DFT results

Within r²SCAN, an In atom (bonded to 6 O at 2.11 to 2.32 Å) (the lower in coupling of 2 such) in low-density non-crystalline InGaZnO4 (mass density 5.53 g/cm³) (defect-free, quenched sample 5) (remark: such values missed their lab check, which had only other elements; a learned potential made the glass) is found to have a ¹¹⁵In NQCC (C_Q) of -220 MHz and an EFG asymmetry parameter η of 0.56.